First-principles data

Task: estimate the MS0 result for a calcium substitutional on lanthanum in La4Si3 (I-43d, cubic) (12.5% Ca doping).
Answer: DOS within ~0.4 eV of E_F 0.641 states/eV per atom

Task: estimate the HSE06 hybrid DFT result for In2AlGa2P4As (Cm).
Answer: calculated band gap 1.91 eV

Task: estimate the HSE06+D3(BJ) result for a vanadium substitutional on tungsten (next to 2 S and 4 Se) in W3ReSSe7 (P1, triclinic) (1 of 6 replaced).
Answer: DOS within ~0.4 eV of E_F 0.180 states/eV per atom

Task: estimate the r2SCAN meta-GGA result for a titanium substitutional on aluminum in chalcopyrite AgAlSe2 (1 of 10 replaced).
Answer: net spin magnetization integrated over the cell 1 Bohr magnetons and largest local spin magnetic moment μ_spin 0.881 Bohr magnetons

Q: What does HSE06 hybrid DFT give for a (110) slab of Co3PdNi2 (P4/mmm, tetragonal) (7.1-Å-thick slab)?
A: The calculated band gap is 0.00 eV.

Task: estimate the r²SCAN+SOC result for a hafnium substitutional on niobium in Ti3Ta4NbC4 (P3m1, trigonal) (1 of 4 replaced) (remark: doubtful: it includes the strain energy of another functional's geometry).
Answer: substitution energy -0.04 eV

Task: estimate the DFT-LDA result for a (001) slab of Cr2Ta2C3 (C2/m, monoclinic) (9.7-Å-thick slab).
Answer: total magnetic moment per atom 0.13 μ_B/atom

Q: What does GGA-PBEsol give for Sn substituting for Ga (site 2 of 3) in Zr2RuGa8 (P4/mmm) (1 in 32)?
A: The substitution energy is 0.63 eV.

Q: What does r2SCAN meta-GGA give for LiBaBiI3Cl3 (P1)?
A: The isotropic shear modulus μ (Hill approximation) is 7.17 GPa, the polycrystalline Young's modulus (Hill) is 19.28 GPa, the ω_max(Γ) of the simulation cell is 265.6 cm⁻¹, the Poisson's ratio (Hill) is 0.344, the polycrystalline longitudinal sound velocity is 2.637 km s⁻¹ and the polycrystalline transverse sound velocity is 1.285 km s⁻¹.

Task: estimate the r²SCAN+SOC result for a (010) slab of Sc5Bi (Cmmm, orthorhombic) (7.0-Å-thick slab).
Answer: vacuum work function 3.67 eV

Q: What does r²SCAN+rVV10 give for CaNi2Cu4 (I4/mmm, tetragonal)?
A: The formation energy from the elements is -0.01 eV atom⁻¹.

Q: What does HSE06 hybrid DFT give for Zn2SiO4-V (remark: doubtful: it includes the strain energy of another functional's geometry)?
A: The formation energy from the elements is -2.06 eV atom⁻¹.
Experiment gives Zn2SiO4 (R-3) a formation enthalpy of -1636.7 kJ/mol (298 K).

Q: What does DFT-LDA give for a neutral P interstitial in GaAl5P3As3 (Pm) (24-atom cell, from the pure elements) (remark: doubtful: it includes the strain energy of another functional's geometry)?
A: The energy of formation is 2.99 eV.

Task: estimate the HSE12s+SOC result for a (110) slab of SnSeTe (C2/m, monoclinic) (3.8-Å-thick slab) (remark: doubtful: this k-mesh is coarse for a metal).
Answer: electron affinity 4.51 eV

Task: estimate the optB88-vdW result for a two-dimensional crystal of HfSnPtSe6 (R3, rhombohedral) (3 monolayers).
Answer: VBM depth below vacuum 5.90 eV

Q: What does GGA-PBEsol give for Ca5Ag4Zn (P4/mmm)?
A: The lowest q = 0 optical phonon frequency ν_opt (minus sign if imaginary) is 40.57 cm⁻¹.